Simulation summary

Al_Mo in MoSi2(112) (tetragonal, Si-terminated, site depth 3.1 Å) | rev-vdW-DF2 | height of Al relative to the top atomic plane of the clean surface: -3.13 Å | deviation of the aluminum atom from the regular lattice position: 0.06 Å | minimum Al–Si interatomic distance: 2.60 Å | minimum Al–Mo interatomic distance: 3.13 Å | Bader charge on Al: 1.56 e | maximum relaxation distance of any host atom: 0.26 Å
substitutional Al at a top-layer Si site of the Si/Ti-terminated TiSi(210) surface, axes b < c < a | rev-vdW-DF2 | height of Al relative to the top atomic plane of the clean surface: 0.21 Å | deviation of the aluminum atom from the regular lattice position: 0.22 Å | minimum Al–Si interatomic distance: 2.46 Å | minimum Al–Ti interatomic distance: 2.65 Å | Bader charge on Al: -0.21 e | maximum relaxation distance of any host atom: 0.10 Å
aluminum replacing one host atom in the outermost plane of the palladium (100) surface | rev-vdW-DF2 | height of Al relative to the top atomic plane of the clean surface: -0.21 Å | deviation of the aluminum atom from the regular lattice position: 0.21 Å | minimum Al–Pd interatomic distance: 2.60 Å | Bader charge on Al: 1.60 e | maximum relaxation distance of any host atom: 0.12 Å
Al in place of one Ti atom in the top plane of the Ti(0001) surface | rev-vdW-DF2 (remark: magnetic, but relaxed without spin) | height of Al relative to the top atomic plane of the clean surface: 0.22 Å | deviation of the aluminum atom from the regular lattice position: 0.22 Å | minimum Al–Ti interatomic distance: 2.89 Å | Bader charge on Al: -0.86 e | maximum relaxation distance of any host atom: 0.08 Å
aluminum replacing one host atom in the outermost plane of the copper (111) surface | rev-vdW-DF2 | height of Al relative to the top atomic plane of the clean surface: 0.16 Å | deviation of the aluminum atom from the regular lattice position: 0.17 Å | minimum Al–Cu interatomic distance: 2.55 Å | Bader charge on Al: 1.19 e | maximum relaxation distance of any host atom: 0.02 Å
single aluminum atom substituted into the tungsten lattice 2.2 Å beneath the (110) face | rev-vdW-DF2 | height of Al relative to the top atomic plane of the clean surface: -2.17 Å | deviation of the aluminum atom from the regular lattice position: 0.01 Å | minimum Al–W interatomic distance: 2.74 Å | Bader charge on Al: 1.49 e | maximum relaxation distance of any host atom: 0.08 Å
Al in place of one Rh atom 4.3 Å below the Al/Rh-terminated RhAl(110) surface | rev-vdW-DF2 (remark: run without spin, though it may be magnetic) | height of Al relative to the top atomic plane of the clean surface: -4.23 Å | deviation of the aluminum atom from the regular lattice position: 0.11 Å | distance of the aluminum atom from the nearest neighboring aluminum atom: 2.67 Å | minimum Al–Rh interatomic distance: 2.80 Å | Bader charge on Al: 0.85 e | maximum relaxation distance of any host atom: 0.15 Å
ScSi(010) slab with one Al atom substituted at the Si site 0.4 Å below its Sc-terminated surface, axes c < a < b | rev-vdW-DF2 (remark: run without spin, though it may be magnetic) | height of Al relative to the top atomic plane of the clean surface: -0.26 Å | deviation of the aluminum atom from the regular lattice position: 0.14 Å | minimum Al–Si interatomic distance: 2.54 Å | minimum Al–Sc interatomic distance: 2.78 Å | Bader charge on Al: -0.28 e | maximum relaxation distance of any host atom: 0.07 Å
Al in place of one Ni atom 4.2 Å below the Al/Ni-terminated NiAl(110) surface | rev-vdW-DF2 | height of Al relative to the top atomic plane of the clean surface: -4.08 Å | deviation of the aluminum atom from the regular lattice position: 0.07 Å | distance of the aluminum atom from the nearest neighboring aluminum atom: 2.59 Å | minimum Al–Ni interatomic distance: 2.73 Å | Bader charge on Al: 0.11 e | maximum relaxation distance of any host atom: 0.19 Å
Si-terminated CoSi2(111) surface with one Si atom at 6.1 Å depth replaced by Al | rev-vdW-DF2 | height of Al relative to the top atomic plane of the clean surface: -6.08 Å | deviation of the aluminum atom from the regular lattice position: 0.01 Å | minimum Al–Co interatomic distance: 2.37 Å | minimum Al–Si interatomic distance: 2.68 Å | Bader charge on Al: 1.97 e | maximum relaxation distance of any host atom: 0.08 Å
Si-terminated PtSi(011) surface with one Si atom at 3.1 Å depth replaced by Al, lattice parameters b < a < c | rev-vdW-DF2 | height of Al relative to the top atomic plane of the clean surface: -3.01 Å | deviation of the aluminum atom from the regular lattice position: 0.06 Å | minimum Al–Pt interatomic distance: 2.43 Å | minimum Al–Si interatomic distance: 2.88 Å | Bader charge on Al: 2.04 e | maximum relaxation distance of any host atom: 0.12 Å
Al in place of one Ru atom in the top plane of the Ru(10-11) surface | rev-vdW-DF2 | height of Al relative to the top atomic plane of the clean surface: 0.15 Å | deviation of the aluminum atom from the regular lattice position: 0.17 Å | minimum Al–Ru interatomic distance: 2.65 Å | Bader charge on Al: 1.34 e | maximum relaxation distance of any host atom: 0.05 Å
Al in place of one Mo atom 2.5 Å below the Mo(111) surface | rev-vdW-DF2 | height of Al relative to the top atomic plane of the clean surface: -2.51 Å | deviation of the aluminum atom from the regular lattice position: 0.06 Å | minimum Al–Mo interatomic distance: 2.59 Å | Bader charge on Al: 1.17 e | maximum relaxation distance of any host atom: 0.08 Å
Al in place of one Co atom 2.1 Å below the Al/Co-terminated CoAl(110) surface | rev-vdW-DF2 | height of Al relative to the top atomic plane of the clean surface: -1.82 Å | deviation of the aluminum atom from the regular lattice position: 0.32 Å | minimum Al–Co interatomic distance: 2.49 Å | distance of the aluminum atom from the nearest neighboring aluminum atom: 2.57 Å | Bader charge on Al: 0.94 e | maximum relaxation distance of any host atom: 0.39 Å
Al in place of one Ti atom 0.2 Å below the TiN(100) surface | rev-vdW-DF2 | height of Al relative to the top atomic plane of the clean surface: -0.13 Å | deviation of the aluminum atom from the regular lattice position: 0.04 Å | minimum Al–N interatomic distance: 1.98 Å | Bader charge on Al: 2.35 e | maximum relaxation distance of any host atom: 0.06 Å
single aluminum atom substituted into the tantalum lattice 2.2 Å beneath the (110) face | rev-vdW-DF2 | height of Al relative to the top atomic plane of the clean surface: -2.28 Å | deviation of the aluminum atom from the regular lattice position: 0.04 Å | minimum Al–Ta interatomic distance: 2.82 Å | Bader charge on Al: 0.25 e | maximum relaxation distance of any host atom: 0.05 Å
Al_Si in Ti5Si3(0001) (Si/Ti-terminated, site depth 2.6 Å) | rev-vdW-DF2 | height of Al relative to the top atomic plane of the clean surface: -2.55 Å | deviation of the aluminum atom from the regular lattice position: 0.05 Å | minimum Al–Ti interatomic distance: 2.64 Å | minimum Al–Si interatomic distance: 2.91 Å | Bader charge on Al: -0.90 e | maximum relaxation distance of any host atom: 0.09 Å
substitutional Al on the Si site 4.6 Å below the Si/Ti-terminated C54-TiSi2(131) surface, lattice parameters a < b < c | rev-vdW-DF2 | height of Al relative to the top atomic plane of the clean surface: -4.59 Å | deviation of the aluminum atom from the regular lattice position: 0.01 Å | minimum Al–Si interatomic distance: 2.56 Å | minimum Al–Ti interatomic distance: 2.60 Å | Bader charge on Al: 0.82 e | maximum relaxation distance of any host atom: 0.08 Å
substitutional Al at the Si site 4.4 Å below the Co/Si-terminated CoSi(100) surface | rev-vdW-DF2 | height of Al relative to the top atomic plane of the clean surface: -4.38 Å | deviation of the aluminum atom from the regular lattice position: 0.02 Å | minimum Al–Co interatomic distance: 2.37 Å | minimum Al–Si interatomic distance: 2.71 Å | Bader charge on Al: 1.99 e | maximum relaxation distance of any host atom: 0.08 Å
Al in place of one Ni atom 0.7 Å below the Si-terminated NiSi2(111) surface | rev-vdW-DF2 | height of Al relative to the top atomic plane of the clean surface: 0.08 Å | deviation of the aluminum atom from the regular lattice position: 0.80 Å | minimum Al–Si interatomic distance: 2.49 Å | Bader charge on Al: 1.58 e | maximum relaxation distance of any host atom: 0.38 Å